Simulation summary

crystal  symmetry  functional  remark  alloy formation enthalpy from the I4/m parent compounds Tl2SeBr6 and In2SeBr6 [meV atom⁻¹]
TlInSeBr6  No. 82  r2SCAN+rVV10  doubtful: it includes the strain energy of another functional's geometry  0.041